Calculated properties

* In$_{2}$CuGa$_{3}$O$_{6}$ in C2/m: MACE-MPA-0 (machine-learned potential) (remark: without LO-TO splitting) highest-frequency Γ mode without LO–TO splitting 592 cm^-1
* WSi$_{3}$C$_{4}$ in Amm2, -3% (001) biaxial strain: r²SCAN (remark: without LO-TO splitting) highest-frequency Γ mode without LO–TO splitting 880 cm^-1
* L12 trinickel silicide, +6.75% [110]/[001] shear strain: HSE12s (remark: without LO-TO splitting) highest-frequency Γ mode without LO–TO splitting 357 cm^-1
* VTaGe$_{4}$ in C2/m: PET-MAD-S 1.6 (machine-learned potential) (remark: without LO-TO splitting) highest-frequency Γ mode without LO–TO splitting 271 cm^-1